DFT results

LuBi (lutetium bismuthide) [P-6m2, no. 187], temperature: 600, bands: hse06, doping: 20 | r2SCAN's bands fitted to HSE06's (without spin-orbit coupling) | E_g (HSE06) of the input bands (negative values indicate overlap) -0.09 eV